Computed values

When electron carriers in PdSi3P2 (space group P1, no. 1) is calculated with r²SCAN+SOC (remark: The undoped crystal's own electrons and holes change the coefficient by 10 μV/K or more up to 10¹⁸ per cm³ at 300 K, up to 10¹⁹ at 600 K and up to 10²⁰ at 900 K, and the second set's often at heavier doping and lower temperature too. Those values hang on the gap, and on giving electrons and holes the same relaxation time. r2SCAN usually makes a gap too narrow. HSE06 gives these bands a gap of 0.35 eV), the thermopower at 600 K for a doping level of 1e+18 cm⁻³ is -27 μV/K, the thermopower at 600 K for a doping level of 1e+19 cm⁻³ is -113 μV/K and the thermopower at 600 K for a doping level of 1e+20 cm⁻³ is -104 μV/K.